First-principles data

Task: estimate the r2SCAN result for Sr$_{3}$Cu$_{2}$Fe$_{2}$O$_{5}$Se$_{2}$ in No. 139 (remark: without LO-TO splitting).
Answer: highest zone-center phonon 737 cm-1

Q: What does r2SCAN give for InGa$_{3}$N$_{4}$ in No. 156?
A: The energy above hull is 64 meV/atom, the cohesive energy is 4.21 eV/atom and the density is 6.37 g/cm³.

Q: What does r²SCAN + SOC give for n-type carriers in MgP$_{2}$O$_{6}$ in No. 15?
A: The Seebeck coefficient at 300 K (doping 1e+18 per cm³) is -408 μV/K, the Seebeck coefficient at 300 K (doping 1e+19 per cm³) is -217 μV/K and the Seebeck coefficient at 300 K (doping 1e+20 per cm³) is -70 μV/K.

Task: estimate the r²SCAN+rVV10 result for Sr$_{3}$Ca$_{5}$Te$_{8}$ in No. 166.
Answer: mean on site force constant (Sr) 71 N/m, mean on site force constant (Ca) 59 N/m and mean on site force constant (Te) 71 N/m